At the r2SCAN ΔSCF on r2SCAN+rVV10 geometries level, a Zn atom (bonded to 2 C, and to O and Zn of the surface) of intact adsorbed ZnEt2 on pristine am-InGaZnO4 surface (surface coverage 0.86 nm⁻²) (remark: its lab check passed, but had no case like this; one small patch, and a learned potential made the glass; at best metastable, as a reacted form is lower) shows an E_B(Zn 2p3/2) − E_B(substrate Zn 2p3/2) of 0.81 eV, an initial-state component of the Zn 2p3/2 binding energy shift with respect to the substrate line of 1.09 eV and a final-state component of the Zn 2p3/2 CLS (referenced to the substrate line) of -0.28 eV. According to HSE06 ΔSCF on r2SCAN+rVV10 geometries, a Zn atom (in C2H5O3Zn; bonded to O, and to 2 O of the surface) of the adsorbed product of the step O-ZnEt* + O3 → O-Zn(OOOEt)* (earlier: ZnEt2 binds at O-H and loses Et as C2H6) on hydroxylated wurtzite ZnO(0001) surface with 5.6 OH per nm² in bridge sites (surface coverage 0.92 nm⁻²) (remark: not checked against measurements; the slab has an unscreened polarization field; the product may have lower forms) has a core-level Zn 2p3/2 binding-energy shift (relative to Zn bonded to 2 C in gaseous ZnEt2) of -3.31 eV.